Computed values

When cubic ZrN(100) deposited on tetragonal BaNb<sub>4</sub>O<sub>6</sub>(001) is calculated with r2SCAN+rVV10, the work of separation is 1.46 J/m2, the minimum distance across the interface d<sub>min</sub> is 2.28 angstrom and the Φ(film) − Φ(substrate) is -1.00 eV. When Pm-3m BaNbO3(110) on C2/m AlWO4(20-1) is calculated with r2SCAN+rVV10 (remark: this method failed a lab check: work of separation), the work of separation is 1.31 J/m2. We ran r2SCAN+rVV10 on InSe(0001) [P6<sub>3</sub>/mmc] deposited on cubic BaF<sub>2</sub>(111) and found that its work of separation is 0.223 J/m2, its minimum distance across the interface d<sub>min</sub> is 3.02 angstrom and its dipole potential step across the interface is 0.208 eV. When P4/nmm HfSiS(001) on I-42d ZnGeAs2(100) is calculated with r2SCAN+rVV10 (remark: this method failed a lab check: work of separation), the work of separation is 0.256 J/m2. When cubic ZnSe(110) deposited on orthorhombic MoO<sub>3</sub>(100) is calculated with r2SCAN+rVV10, the work of separation is 0.299 J/m2, the minimum distance across the interface d<sub>min</sub> is 2.14 angstrom and the dipole potential step across the interface is -0.791 eV. When rhombohedral CaSnF<sub>6</sub>(01-12) deposited on cubic ZnS(110) is calculated with r2SCAN+rVV10, the work of separation is 0.469 J/m2, the minimum distance across the interface d<sub>min</sub> is 2.11 angstrom and the dipole potential step across the interface is -0.767 eV. We ran r2SCAN+rVV10 on L12 NbRh<sub>3</sub>(100) deposited on cubic PbTe(110), fit 3 (remark: this method failed a lab check: work of separation) and found that its work of separation is 2.65 J/m2. We ran r2SCAN+rVV10 on Fm-3m KCl(100) on I41/a HfGeO4(001) and found that its work of separation is 0.281 J/m2, its minimum distance across the interface d<sub>min</sub> is 2.75 angstrom and its dipole potential step across the interface is -1.01 eV. We ran r2SCAN+rVV10 on rutile IrO<sub>2</sub>(101) deposited on TiSi<sub>2</sub>(001) [Cmcm] and found that its work of separation is 3.89 J/m2, its minimum distance across the interface d<sub>min</sub> is 1.69 angstrom and its Φ(film) − Φ(substrate) is 0.890 eV. When Fm-3m MgO(100) on Pnma GeSe(100) is calculated with r2SCAN+rVV10, the work of separation is 0.462 J/m2, the minimum distance across the interface d<sub>min</sub> is 3.02 angstrom and the dipole potential step across the interface is -0.343 eV. When cubic BaSnO<sub>3</sub>(110) deposited on orthorhombic Sr<sub>2</sub>Nb<sub>2</sub>O<sub>7</sub>(010) is calculated with r2SCAN+rVV10, the work of separation is 1.13 J/m2, the minimum distance across the interface d<sub>min</sub> is 2.40 angstrom and the dipole potential step across the interface is 0.0836 eV. We ran r2SCAN+rVV10 on a Ce(001) coating on CaO(001) (remark: this method failed a lab check: a work of adhesion's change between two substrates) and found that its work of separation is 0.920 J/m2, its work of adhesion (lesser of the work of separation and twice the metal surface energy) is 0.917 J/m2 and its equilibrium wetting angle θ<sub>eq</sub> is 112 °.